DFT results

Calculations on the (100) surface of Co2Pd6Ni [Fmmm] (3.8 Å film) with GGA-PBEsol yield a DOS within ~0.2 eV of E_F of 1.171 states/eV per atom, a spin polarization around the Fermi energy of -62.27 % and a largest local magnetic moment (spin contribution) of 2.164 μ_B.